DFT results

formula  system  method  remark  E$_t$ − E$_V$ (+3/+2, ML WS$_2$) [eV]  (+3/+2) defect level below E$_C$ of 1L WS$_2$ [eV]  trap energy E$_T$ − E$_V$ for the +3/+2 transition, with respect to the a-HfO$_2$ valence band [eV]  E$_{CBM}$(a-HfO$_2$) − ε(+3/+2) [eV]
missing W atom near the interface between an amorphous HfO$_2$ overlayer and monolayer WS$_2$  3.1 Å into the monolayer WS2 from interface 2, at a site bonded to 6 S  HSE06+D3(BJ)  one site in one model; includes a wider rearrangement of the stack; not converged with the cell's size; this method missed its lab check  0.35  1.71  1.71  3.85